FeNbO4 [Cmmm, orthorhombic], (100) surface, 6.5 Å slab by GGA-PBEsol (remark: not the ground state) => magnetization M 0.73 μB/atom
tetradymite-type Sb2SeTe2 [R-3m], sheet, 3 layers by LDA => valence band maximum below the vacuum level 4.94 eV
TaSiC2 [P63mc, hexagonal], nitrogen incorporated on the carbon sublattice (3-fold site), 25% N doping by GGA-PBE => density of states within about 0.4 eV of the Fermi energy 0.362 states/eV per atom
milotaite (PdSbSe), (001) surface, 9.5 Å slab by GGA-PBE (remark: doubtful: it includes the strain energy of another functional's geometry) => specific surface energy 0.46 J/m2
TiSn3S4Te4 [R3m], neutral S vacancy (next to 2 Sn and 1 Ti), 24-atom cell, from the pure elements by PET-OMAD-S (machine-learned potential) => ΔEf 1.38 eV
Hf5Sb4 [P63/mcm], W substituting for Hf (14-fold site), 1 in 20 by GGA-PBE => density of states within about 0.4 eV of the Fermi energy 0.620 states/eV per atom
R8 Si [R-3, rhombohedral], neutral lattice vacancy (site 1 of 2), 32-atom supercell at -1% equibiaxial strain parallel to (0001), pure elements as reservoirs by GGA-PBE (remark: doubtful: it includes the strain energy of another functional's geometry) => ΔEf 2.16 eV
In2CS [R3m, rhombohedral] by PET-OMat-S (machine-learned potential) => shear modulus (VRH average) 31.19 GPa, Young's modulus (Voigt–Reuss–Hill average) 80.23 GPa, elastic stiffness c11 125.1 GPa, elastic stiffness c12 45.00 GPa, elastic stiffness c13 27.89 GPa, elastic stiffness c33 113.9 GPa